compound, symmetry, case, theory, remark, static εr
trigonal W₂InCsO₈, #164, -, r²SCAN, -, 5.6
HfZr2SiC4, P3m1, +0.75% biaxial strain in the (11-20) plane, r²SCAN, doubtful, 19.0
monoclinic AlGaS₃, #9, +1.5% uniaxial strain along [001], GGA-PBEsol, -, 9.8
MgZnS2, I-42d, at 3 GPa, r²SCAN, -, 7.0
NaRa2O6Br, Fm-3m, on the lattice of NaRa2O6I, GGA-PBEsol, doubtful, 15.4
AsNO, Cc, -, GGA-PBEsol, -, 7.9
orthorhombic VTl₃Se₂S₂, #42, -, GGA-PBEsol, doubtful, 23.5
orthorhombic Mg₂SrO₃, #71, -, r2SCAN+D4, -, 13.9